{"compound": "self-trapped holes (a peroxide at charge +2) in amorphous In-Ga-Zn oxide (In:Ga:Zn = 1:1:2)", "system": "on atoms within a few Å of an O site at the top of the valence band, originally bonded to Zn at 1.95 Å, Zn at 2.02 Å, In at 2.12 Å, In at 2.35 Å", "method": "HSE06", "remark": "a learned potential made the glass; not checked against measurements, and a related check on crystals missed; one site in one model", "transition level (2+/0) below Ec [eV]": 1.96, "transition level (2+/0) above Ev [eV]": 0.64}
{"compound": "tetragonal La:ZrO₂ (space group P42/nmc) with 6.25% La on the cation sublattice, 1.56% compensating vacancies on the O sublattice and sequential dopant filling of adjacent cation layers perpendicular to the polar phase's c axis", "system": "stress-free, Zr30La2O63 cell", "method": "HSE06 on r²SCAN+rVV10 geometries", "remark": "the same calculation in r2SCAN+rVV10 missed its lab check", "relative energy (polar Pca2_1 phase = 0) [meV per formula unit]": 1.7}
{"compound": "TiN(111):NH (one NH in each N site of the next layer to grow)", "system": "tetrakis(dimethylamido)hafnium adsorbed, 0.93 nm² cell", "method": "transition-state theory on optB88-vdW//r²SCAN+rVV10", "remark": "not checked against measurements", "Arrhenius E_des for intact molecular desorption at 250 °C [eV]": 1.01, "log10 of the rate coefficient for molecular desorption in s⁻¹ at 150 °C": 7.7, "log10 of the rate coefficient for molecular desorption in s⁻¹ at 250 °C": 10.0, "log10 of the rate coefficient for molecular desorption in s⁻¹ at 350 °C": 11.5, "log10 of the rate coefficient for molecular desorption in s⁻¹ at 450 °C": 12.6}
{"compound": "Cu_5 cluster on the clean W-terminated WC(0001) surface", "system": "lowest form found, unreacted with the surface", "method": "PBEsol", "remark": "the same calculation in r2SCAN+rVV10 missed its lab check", "average adatom–adatom binding energy per atom of the cluster, isolated-adatom reference (positive = attractive) [eV]": 0.26, "adatom detachment energy (one atom, final state an isolated adatom) [eV]": 0.42, "formation energy per atom with respect to bulk metal [eV]": 0.07, "binding energy per atom relative to free atoms (positive = bound) [eV]": 4.01, "binding energy relative to separate adsorbed clusters of 3 and 2 atoms (positive if bound) [eV]": 0.68}
{"compound": "4H-silicon carbide", "system": "tungsten at an interstitial site (Wᵢ), 4H polytype, charge +3, spin 1/2, about Cs symmetry, nucleus: W with 6 C at 1.98 to 2.48 Å and 5 Si at 2.25 to 2.50 Å, part of the defect and with the most spin", "method": "DD-PBE0 on HSE06 geometries", "remark": "transition-metal guests' couplings missed their lab check; much of the isotropic part may be the PAW potential's error; the PAW potential made test molecules' isotropic parts too large; the orbital term is left out, and may be large; the isotropic part lacks core polarization", "¹⁸³W Fermi contact coupling a_iso [MHz]": -78.5}
{"compound": "complex of BHCl₂ with AlH₂Cl formed when BCl₃ and AlH₃ exchange ligands in the gas phase", "system": "singlet", "method": "r²SCAN-D4//ωB97X-D3(BJ)", "remark": "not checked against measurements", "ΔH(298 K) relative to separated reactants [kJ mol⁻¹]": -203.8}
{"compound": "IGZO", "space_group": "P2/m", "system": "substitutional aluminum impurity at the gallium site complexed with a zinc antisite on the gallium site (Al_Ga–Zn_Ga), Ga and Zn ordered in rows, charge 0, spin 1/2, about Cs symmetry", "method": "HSE06", "total spin-up minus spin-down population of the Al atoms [electrons]": -0.01, "total spin-up minus spin-down population of the Ga atoms [electrons]": 0.00, "total spin-up minus spin-down population of the In atoms [electrons]": 0.00, "total spin-up minus spin-down population of the O atoms [electrons]": 1.01, "total spin-up minus spin-down population of the Zn atoms [electrons]": 0.01}
{"compound": "NH₂/monoclinic HfO₂(1̄11) adsorption system, bare surface", "system": "coverage 0.76 per nm², intact", "method": "r²SCAN+rVV10", "net charge of the adsorbed species by Bader partitioning [e]": -0.04, "vacuum level shift ΔE_vac due to adsorption [eV]": -0.43, "absolute net spin population of the adsorbate from Hirshfeld analysis [μB]": 0.80}
{"compound": "H/Ge(110) at a coverage of one H on every top-layer Ge atom", "system": "etch step (*Ge)(*GeH)2GeH + HF(g) + NH3(g) → (*Ge)(*GeH)2GeF + H2(g) + NH3(g) (HF replacing H, with NH3 as the proton's relay), 1.36 nm² cell", "method": "HSE06-D3(BJ)//r²SCAN+rVV10", "remark": "not checked against measurements", "E(slab with both reactants co-adsorbed) − E(slab) − ΣE(isolated molecules) [eV]": -0.85, "ΔE_rxn with reactants and products at infinite separation [eV]": -0.23, "reaction energy from separated reactants to adsorbed products [eV]": -0.56, "ΔE_des for removal of both gas-phase products [eV]": 0.33}
{"compound": "gaseous WCl(NH2)⁺", "system": "quartet, cation of: amidochlorotungsten", "method": "B2GP-PLYP-D3(BJ)//ωB97X-D3(BJ)", "remark": "the doublet is spin-contaminated, so the true gap may differ much", "doublet–quartet electronic energy gap (ED − EQ) [eV]": 0.54}
{"compound": "a-Ta₂O₅ with an OH site density of 4.7 sites/nm²", "system": "HfCl4 adsorbed on a full inhibitor layer of trimethoxy(propyl)silane (bound by Si(nPr)(OMe)3 + H* → SiC5H13O2* + CH4O; 1.6 per nm²), less one molecule per cell,, 1.27 nm² cell", "method": "transition-state theory on ωB97M-V//r²SCAN+rVV10", "remark": "not checked against measurements; one patch of a glass that a learned potential made; the slab has a lower form; with estimated vibrations", "Arrhenius E_des for intact molecular desorption at 250 °C [eV]": 1.92, "log10 of the rate coefficient for molecular desorption in s⁻¹ at 150 °C": -4.2, "log10 of the rate coefficient for molecular desorption in s⁻¹ at 250 °C": 0.2, "log10 of the rate coefficient for molecular desorption in s⁻¹ at 350 °C": 3.1}
{"compound": "methylated amorphous SiO2 (a model of SiOCH), with 2.8 Si-CH3 and 1.4 OH per nm²", "system": "reaction Si(nBu)(OH)3 → C4H11O3Si* + H* (by O-H scission, opening one of the surface's Si-O bonds; Si(nBu)(OH)3 = butyltrihydroxysilane), 1.45 nm² cell", "method": "r²SCAN+rVV10", "remark": "one patch of a glass that a learned potential made; the slab may have a lower form", "Bader charge on the reacting Si atom in the transition state [e]": 3.36, "Bader charge on the reacting H atom in the transition state [e]": 0.64}
{"compound": "Ca-Sn co-doped wurtzite AlN with 4.17% Ca and 4.17% Sn on the cation sites", "system": "stress-free, one quasi-random Al44Ca2Sn2N48 cell", "method": "HSE06", "κ⊥ (static, perpendicular to c, fixed strain)": 8.05, "ε33^S (static)": 9.66}
{"compound": "H₃PO₄-promoted aqueous-phase hydrolysis of the Si-O linkage in the Si(OH)₃-OSi(OH)₃ cluster representing SiO₂", "system": "3 further explicit waters, etchant at 1 mol/L, associative path", "method": "ωB97M-V/C-PCM//B3LYP-D4", "remark": "this method missed its lab check; a lower path may exist", "Δ‡G at 25 °C (greatest increase from the reactants or any preceding local minimum) [kJ mol⁻¹]": 92.7, "log10 of the pseudo-first-order Eyring rate constant per bond in s⁻¹ at 25 °C and 1 mol/L etchant": -3.4}
{"compound": "gas-phase reaction Ru(acnac)3 → Ru(acnac)2 + acnac", "system": "acnac: 4-methylamino-3-penten-2-onato", "method": "r²SCAN-D4//PBE0-D3(BJ)", "remark": "not checked against measurements", "bond dissociation enthalpy at 298 K [kJ mol⁻¹]": 334.1}
{"compound": "the aqueous cleavage of the Si-O bond of SiH2(OH)-OSiH3 (a cluster model of hydrogen silsesquioxane) by HF2⁻", "system": "3 further explicit waters, etchant at 1 mol/L, associative path", "method": "ωB97M-V/SMD//B3LYP-D4", "remark": "this method missed its lab check; the change with temperature is unreliable", "Δ‡G at 80 °C (greatest increase from the reactants or any preceding local minimum) [kJ mol⁻¹]": 51.3, "log10 of the pseudo-first-order Eyring rate constant per bond in s⁻¹ at 80 °C and 1 mol/L etchant": 5.3}
{"compound": "atomic H adsorbed on clean Ag(111)", "system": "coverage 0.87 per nm²", "method": "RPBE", "shortest H-Ag bond length between adsorbate and surface [Å]": 1.93}
{"compound": "beta-silicon nitride", "space_group": "P6₃/m", "system": "substitutional germanium impurity at the silicon site complexed with a substitutional phosphorus impurity at the silicon site (Ge_Si–P_Si), charge +1, atom: N with 1 P at 1.64 Å, 1 Si at 1.77 Å and 1 Ge at 1.88 Å, 1.6 Å from the defect", "method": "PBEsol ΔSCF on r²SCAN geometries", "remark": "such values missed their lab check", "nitrogen 1s core-electron binding energy minus its value at the same site in the defect-free lattice [eV]": 1.27, "N 1s core-level shift with respect to the site-averaged pristine bulk value [eV]": 1.37}
{"compound": "aqueous cleavage of the Si-F bond of Si(SiH3)3-F (a cluster model of silicon after a halogen's etch) by HO2⁻ (keeping its O-O bond)", "system": "3 further explicit waters, etchant at 1 mol/L, associative path", "method": "DLPNO-CCSD(T)/CBS//B3LYP-D4 plus ωB97M-V/SMD solvation", "remark": "this method missed its lab check", "relative Gibbs energy of the pre-reactive complex (25 °C, separated reactants as zero) [kJ mol⁻¹]": 23.7, "Gibbs energy of activation Δ‡G for TS1 measured from the isolated reactants (formation of the Si-O bond, 25 °C) [kJ mol⁻¹]": 40.2, "ΔG(separated reactants → intermediate adduct) at 25 °C [kJ mol⁻¹]": -22.6, "G(TS2) − G(separated reactants) for the Si–F bond-breaking step at 25 °C [kJ mol⁻¹]": 10.1, "Gibbs free energy of the product complex relative to the separated reactants at 25 °C [kJ mol⁻¹]": -16.2}
{"compound": "freestanding (001)-oriented tetragonal ZrO₂ (P42/nmc) thin film with a thickness of 4 cation layers", "system": "indexed on a 3.6 × 3.6 × 5.2 Å cell, with 2 × (O replaced by 2 F) on each face per 26 Å² cell", "method": "HSE06 on r²SCAN+rVV10 geometries", "remark": "not checked against measurements; the film left that phase as it relaxed, and what it became depends on the search; the k-mesh can miss a band edge", "ionisation energy I (mean of top and bottom faces) [eV]": 8.83, "Eea averaged over the two sides [eV]": 3.28, "calculated Eg (counting any surface states) [eV]": 5.55}
{"compound": "amorphous Ga-Zn oxide (Ga:Zn = 1:1)", "system": "O atom (bonded to 1 Ga and 2 Zn; 1.52 Å from the defect) at interstitial H (charge +1; as a hydroxyl; nearest metals Ga at 2.4 Å, Ga at 2.5 Å, Ga at 2.5 Å, Zn at 2.6 Å and Zn at 2.7 Å)", "method": "r²SCAN", "remark": "such values missed their lab check; a learned potential made the glass", "electric quadrupole coupling constant C_Q of the O-17 nucleus [MHz]": 3.56, "electric field gradient asymmetry parameter": 0.28}
{"compound": "Cu adatom on freestanding h-BN monolayer with a B vacancy, biaxially stretched by 4%", "system": "where it lands, in a periodic sheet of 71 atoms", "method": "r²SCAN+rVV10", "top filled electronic level, measured from the vacuum level on the side where the atom sits [eV]": -6.02, "E_LUMO − E_vac (atom side) [eV]": -4.77}
{"compound": "ligand-exchange pathway from Ga(CH₃)₃ + SiH₂Cl₂ to GaH(CH₃)₂ + SiHCl₂CH₃ in the gas phase", "method": "ωB97X-D3(BJ)", "r(Ga–C) of the reacting bond in the first reactant [Å]": 1.97, "MBO of the reacting Ga–C bond in reactant 1": 1.03, "Hirshfeld stockholder charge of the first reactant's gallium atom [e]": 0.52, "length of the reacting Si–H bond in the second reactant [Å]": 1.47, "Si–H Mayer bond order in the second reactant (reacting bond)": 0.94, "Hirshfeld partial charge on the Si atom of the second reactant [e]": 0.35}
{"compound": "Si₃H₈* ⟶ SiH₃SiH₂* + SiH₃* dissociation on the mixed Ru/Si-terminated (110) facet of RuSi (CsCl type)", "method": "r²SCAN+rVV10//rev-vdW-DF2", "remark": "not checked against measurements; an adsorbate has partly split; a bond is so stretched that an adsorbate may be little more than its pieces", "ΔE_rxn (species adsorbed separately) [eV]": 0.04}
{"compound": "gas-phase reaction Zr(iPr)Cl3 → ZrHCl3 + propene", "method": "PBE0-D3(BJ)", "modulus of the imaginary harmonic frequency of the transition structure [cm-1]": 273, "transition-state C-H bond length (bond being broken) [Å]": 1.794, "transition-state Zr-C bond length (bond being broken) [Å]": 2.560, "forming Zr-H bond length in the transition state [Å]": 1.841}
{"compound": "La/Ga co-doped CaTiO₃ perovskite (2 La replacing Ca and 2 Ga replacing Ti per 8 f.u.)", "system": "one quasi-random cell, stress-free, space group Pm, pseudocubic axes a ≤ b ≤ c, single domain at 0 K and fixed strain", "method": "r²SCAN+rVV10 with PBEsol's Born charges and ε∞", "remark": "this method missed its lab check; the perovskite cell's tilts and polarity may come from its cation order; functionals disagree over twofold along one direction; the cell is polar, so this may be a frozen ferroelectric's response; r2SCAN+rVV10 overestimates undoped CaTiO3's permittivity", "average static dielectric constant": 201, "εa(0)": 254, "b-axis static k value": 268, "static dielectric tensor component εcc": 80.6}
{"compound": "Al3 cluster on H-terminated Si(111) (one H per top Si atom)", "system": "unreacted with the surface", "method": "PBEsol", "remark": "the same calculation in r2SCAN+rVV10 missed its lab check; rests on an intact structure that is metastable against reacting with the surface; the flat form may be barely stable, or a saddle; the flat form isn't level", "energy of the heaped or upright form less the flat-lying form [eV]": 0.31}
{"compound": "amorphous In-Ga-Zn-O (In:Ga:Zn = 3:1:1)", "system": "In atom (neighbours O at 2.13, 2.16, 2.24, 2.26 and 2.28 Å; H at 1.84 Å; nearest metal Ga at 3.01 Å; 1.84 Å from the defect) at an O vacancy holding one H (charge 0; as H on metal; the missing O was bonded to 3 In; nearest metals In at 2.0 Å, In at 2.1 Å, In at 2.1 Å, Ga at 3.5 Å and In at 3.8 Å)", "method": "r²SCAN", "remark": "not checked against measurements; a learned potential made the glass; it may ionize in a larger cell; this method's Ga and In couplings were 30 to 70% too small in two measured radicals; the isotropic part lacks core polarization; this form is never the stable one in HSE06", "isotropic hyperfine interaction with the indium-115 nucleus [MHz]": 128, "principal value of A(¹¹⁵In) with the smallest magnitude [MHz]": 118, "principal ¹¹⁵In hyperfine coupling constant of intermediate magnitude [MHz]": 120, "largest-magnitude principal value of the ¹¹⁵In hyperfine tensor [MHz]": 148}
{"compound": "the reaction (MeCp)* + O* → cyclo[C(CH2)CHCHCHCH]* + OH* on Rh(111)", "method": "RPBE//rev-vdW-DF2", "remark": "the barrier may be too low, as DFT didn't follow the whole path", "transition-state energy relative to the separately adsorbed reactants [eV]": 1.16}
{"compound": "tantalum carbide", "space_group": "Fm3̄m", "system": "nitrogen at an interstitial site (Nᵢ), under 1 bar each of NH3 and H2, if no compound forms", "method": "r²SCAN", "remark": "not checked against measurements", "common logarithm of the equilibrium N-to-host atom ratio in solid solution at 100 °C": -60.5, "common logarithm of the equilibrium N-to-host atom ratio in solid solution at 400 °C": -32.9, "common logarithm of the equilibrium N-to-host atom ratio in solid solution at 800 °C": -19.9}
{"compound": "Al₃Pd₂", "space_group": "P3̄m1", "system": "stoichiometric crystal", "method": "PBEsol + transition-state theory with r²SCAN vibrations", "remark": "the same calculation in r2SCAN missed its lab check on diffusion in compounds; a lower path may exist", "Arrhenius activation energy of the c-axis mass-transport diffusion coefficient of Pd (not the tracer coefficient) at 300 °C [eV]": 3.35, "log10 D_Pd (cm²/s) at 100 °C, ∥ c, net transport, not tracer": -45.1, "log10 D_Pd (cm²/s) at 300 °C, ∥ c, net transport, not tracer": -29.3, "log10 D_Pd (cm²/s) at 400 °C, ∥ c, net transport, not tracer": -25.0}
{"compound": "bare Ru(0001) vs. amorphous Si₃N₄, NH₂ and NH densities 4.3 and 4.3 nm⁻²", "system": "initial uptake of (diisopropylamino)silane after the inhibitor (dimethylamino)trimethylsilane (100 Pa; a layer with a one-molecule gap in each cell wherever it stays), precursor at 10 Pa", "method": "transition-state theory on rev-vdW-DF2//r²SCAN+rVV10 (no better than guessing on published processes)", "remark": "this method missed its lab check on sticking probabilities; first steps on ideal surfaces, not a film's selectivity; one patch of a glass that a learned potential made; the slab has a lower form; this approach missed its lab check on selectivity; uptake on Ru(0001) may be too high; uptake on Si3N4 may be too low", "log10 of the Ru(0001)/Si₃N₄ uptake rate ratio at 150 °C": 13.3, "log10 of the Ru(0001)/Si₃N₄ uptake rate ratio at 250 °C": 12.0, "log10 of the Ru(0001)/Si₃N₄ uptake rate ratio at 350 °C": 11.1}